Computed values

* Cs2CuNiCl6 (P-3m1): r²SCAN+rVV10 net magnetic moment 0.30 μB per atom
* CoNi2Si2 (I4/mmm): WC net magnetic moment 0.19 μB per atom
* hexagonal HfVSi (P-62m): DFT (PBEsol) density of states within about 0.2 eV of the Fermi level 1.030 states/eV per atom, spin polarisation near the Fermi level 42.30 %, largest spin moment on one atom 0.376 μB
* Tl2HfBr5I (I4mm): TASK calculated smallest direct gap 3.735 eV
* InGaAl2BP5 (Cm): PET-OMAD-S (machine-learned potential) (remark: without LO-TO splitting) highest zone-center phonon frequency 660 cm⁻¹
* Sr2CaMgCl8 (Cmmm): hybrid DFT (HSE06) lattice constant a 9.141 Å, lattice constant b 9.177 Å, lattice constant c 8.398 Å, density 2.466 g/cm³, mean distance to the nearest neighbour 2.641 Å, shortest distance from Cl to its first shell of neighbours 2.533 Å
* ZnMn2CrO6 (R3): hybrid DFT (HSE06) (remark: doubtful: the cell's symmetry or starting geometry may have kept it from a lower structure) calculated band gap 0.00 eV
* orthorhombic Cu6BiSbSe8 (Amm2), +3.6% biaxial strain in the (001) plane: PET-MAD-S 1.6 (machine-learned potential) energy relative to the unstrained cell 7.531 meV/atom, mean in-plane stress, positive in tension 1.342 GPa
* orthorhombic BeZn2SSe2 (Imm2): DFT (PBEsol) bulk modulus 74 GPa
* orthorhombic Fe4PtPdNi2 (Cmmm): DFT (PBEsol) bulk modulus 216 GPa
* scheelite-type calcium molybdate (I41/a), -1% biaxial strain in the (001) plane: SevenNet-0 (machine-learned potential) energy relative to the unstrained cell 1.169 meV/atom, mean in-plane stress, positive in tension -1.410 GPa
* Ti3Ru4Zn (R-3m): hybrid DFT (HSE06) volume 14.0 Å³ per atom
* rhombohedral Mg3Pt2In2 (R-3m): rSCAN (remark: doubtful: it includes the strain energy of another functional's geometry) formation energy -0.65 eV per atom
* orthorhombic Mg2CdHg2Te5 (C222): hybrid DFT (HSE06) calculated band gap 1.38 eV
* Ni3Cu3Ga2 (Pmmm): hybrid DFT (HSE06) density of states within about 0.2 eV of the Fermi level 0.192 states/eV per atom
* orthorhombic ZrPdSi (Pnma), at 4 GPa: PET-MAD-S 1.6+D3(BJ) (machine-learned potential) volume 15.8 Å³ per atom
* tetragonal Sr4Zr3O10 (I4/mmm), +2% uniaxial strain along [110]: DD-r²SCANH calculated band gap 5.60 eV
* Ba2AgMg4Al3 (P-4m2): hybrid DFT (HSE06) calculated band gap 0.00 eV
* monoclinic Zr4Pt2NiPd (Pm), -0.8% biaxial strain in the (001) plane: DFT (PBEsol) volume 18.0 Å³ per atom
* monoclinic Zn4SbP3I4 (Cm): r²SCAN+D3(BJ) volume 28.4 Å³ per atom
* monoclinic Sr5CaO6 (C2/m): DFT (PBEsol) (remark: doubtful) mean electron effective mass 0.51 electron masses
* monoclinic Sn3Zn3SeTe5 (P2/m): DFT (r2SCAN) calculated band gap 0.00 eV
* monoclinic Hf2Ag2ZnF14 (C2/m), at 7.5 GPa: hybrid DFT (HSE06) calculated smallest direct gap 1.484 eV
* monoclinic Be2Sn2P3Bi (C2): rVV10 density of states within about 0.2 eV of the Fermi level 0.019 states/eV per atom